- Sc2Ir5SiB2 (space group P4/mbm, No. 127), element: Si: r²SCAN, harmonic 1D u_rms(Si) at 298 K (r2SCAN) 0.07 Å